Simulation summary

[PBE+D3(BJ)] Y2S2Se (space group P-3m1, trigonal): volume = 32 Å³ per atom
[SevenNet-l3i5 (machine-learned potential)] Pb2HfTiO6 (space group Amm2, orthorhombic): shear modulus (Hill average) = 41.83 GPa, Young's modulus (Hill average) = 111.7 GPa, Poisson's ratio (Hill average) = 0.335, longitudinal speed of sound in a polycrystal = 4.389 km/s, transverse speed of sound in a polycrystal = 2.184 km/s, elastic Debye temperature = 303.1 K
[DFT (LDA)] ordered Zr0.25Ti0.75O2 (space group C2/m, monoclinic), ε_biax = -2% in the (001) plane: longest distance from Zr to its first shell of neighbours = 2.064 Å, strain normal to the (001) plane = 2.472 %
[DFT (PBEsol)] MgScAlO4 (space group R3m, rhombohedral), 2 GPa: change in volume = -1.111 %